TaCrMo2N4 [P-6m2], -0.75% uniaxial strain along [11-20]; PBEsol; strain averaged over the two transverse directions: 0.172 %
ordered W0.25Mo0.75Ru3 [Pmm2], uniaxial [001] strain of -3%; PET-OMat-S (machine-learned potential); mean atomic volume: 14.1 Å³/atom
WSSe [Cm], uniaxial [010] strain of +3%; vdW-DF-cx; mean atomic volume: 19.5 Å³/atom
ordered Ga0.25Al0.75As0.25Sb0.75 [Cm]; PBEsol; distance from aluminum to the closest atom in its first coordination shell: 2.474 angstrom; longest Al bond length in the first coordination shell: 2.706 angstrom
Hf3V3Al6C10 [P-3m1], biaxially strained by -0.75% in the (0001) plane; PBEsol; out-of-plane strain normal to (0001): 0.461 %
Pb2HfSnO6 [P4/mmm]; PBE; mean atomic volume: 14.2 Å³/atom
Sn2SbAuTe5 [P3m1], on the lattice of Ge2SbAuTe5; LDA; electronic density of states near the Fermi level (within about 0.2 eV): 0.476 states/eV per atom
LuTaO4 [P-4m2], at 6 GPa; HSE06@PBE; calculated E_g^dir: 5.193 eV